Compound & System & Functional & Remark & Result \\
\hline
monoclinic hafnium dioxide & zirconium-on-hafnium substitution next to a scandium-on-hafnium substitution, in the q = -1 charge state & DFT-r2SCAN & such values missed their lab check & O 1s BE shift vs. defect-free bulk in the initial-state approximation (single atom 3.0 Å from the defect centre, higher-valued of 2 environments at this distance) -0.18 eV; O 1s XPS binding energy shift from the pristine host (initial-state approximation, one atom 3.3 Å away from the defect center) -0.45 eV; O 1s XPS binding energy shift from the pristine host (initial-state approximation, one atom 3.7 Å away from the defect center) -0.43 eV; O 1s XPS binding energy shift from the pristine host (initial-state approximation, one atom 3.8 Å away from the defect center) -0.16 eV; initial-state O 1s ΔBE referenced to the defect-free host (1 atom, distance to defect center 4.1 Å, algebraic minimum over 2 nonequivalent sites at that distance) -0.34 eV; O 1s BE shift vs. defect-free bulk in the initial-state approximation (single atom 4.1 Å from the defect centre, higher-valued of 2 environments at this distance) -0.17 eV \\
gas-phase TS for protolytic formation of Rh(CH2CHCH2)2(CH3S) from Rh(CH2CHCH2)3 and CH3SH with release of CH3CHCH2 & reaction path with 2S+1 = 1 & ωB97X-D3(BJ) & - & incipient H–C bond distance 1.43 Å; Mayer bond order of the incipient H···C bond 0.44 \\
NH3* → NH2* + H* on Rh(211) at an hfac precoverage of 1.7 nm⁻² & 1.78 nm² cell, hfac: hexafluoroacetylacetonate & optB88-vdW//rev-vdW-DF2 & the same calculation in rev-vdW-DF2 missed its lab check on clean surfaces' barriers; the layer has a lower arrangement that the search missed; the search may have missed a lower arrangement of the layer; the clean surface's cell may differ in width & ΔE_TS relative to the clean surface (gas-phase reference for both) -0.16 eV \\
bare m-WO3(001) & reaction AlMe3 → AlMe2* + Me* (dissociative adsorption), 1.08 nm² simulation cell & transition-state theory on r2SCAN+rVV10 & this method missed its lab check on barriers & decadic logarithm of the rate per available site in 1/s, from the gas phase over the barrier, at 1 Torr and 300 °C 3.5; decadic logarithm of the rate per available site in 1/s, from the gas phase over the barrier, at 1 Torr and 400 °C 2.8 \\
aluminium nitride & aluminum vacancy next to a gallium-on-aluminum substitution, N↑ − N↓ equivalent to 3 μB at q = 0 and 2 μB at q = -1 & HISS & such barriers missed their lab check, and real ones can be far lower & ΔE_b for h⁺ capture (Marcus), initial charge state -1 0.77 eV \\
gaseous SiF(OMe) & name: fluoro(methoxo)silicon & binary-encounter-Bethe (BEB) theory on G0W0 levels//ωB97X-D3(BJ) & not checked against measurements & total electron impact ionisation cross-section at 12 eV 0.248 Å²; total electron impact ionisation cross-section at 15 eV 0.990 Å²; total electron impact ionisation cross-section at 20 eV 2.66 Å²; total electron impact ionisation cross-section at 30 eV 5.40 Å²; total electron impact ionisation cross-section at 50 eV 7.85 Å²; total electron impact ionisation cross-section at 70 eV 8.56 Å² \\
amorphous InGaZnO_x (In/Ga/Zn molar ratio 1/4/1) & Ga atom (bonded to 5 O; 3.21 Å from the defect) at an O vacancy (charge +2; the missing O was bonded to 3 In and 1 Ga; nearest metals In at 2.4 Å, In at 2.5 Å, In at 2.5 Å, Ga at 2.5 Å and Ga at 3.2 Å) & DFT-r2SCAN & such values missed their lab check; a learned potential made the glass; includes a lasting rearrangement of the glass & ⁷¹Ga quadrupole coupling constant (C_Q) -30.4 MHz; quadrupolar asymmetry parameter η_Q 0.54 \\
amorphous InGaZnO_x (In/Ga/Zn molar ratio 4/1/1) & O atom (bonded to 1 In, 1 Ga and 1 Zn; to 2 In, 1 Ga and 1 Zn without the defect; 1.93 Å from the defect) at an O vacancy with one H 3.2 Å away (charge -1; as H on metal; the missing O was bonded to 2 In, 1 Ga and 1 Zn; the metals nearest to the vacant site are Ga at 1.5 Å, In at 1.9 Å, In at 2.1 Å, Ga at 3.7 Å and In at 3.8 Å) & DFT-r2SCAN & such values missed their lab check; a learned potential made the glass; it may ionize in a larger cell; metals trap two of the electrons, and in HSE06 such forms are almost never as stable as charge +1; includes a lasting rearrangement of the glass & ¹⁷O C_Q 5.76 MHz; quadrupolar asymmetry parameter η_Q 0.55 \\